Compound	System	Theory	Work function [eV]
δ-Ni2Al3(0001) surface	14.8 Å thick film	PBE	4.34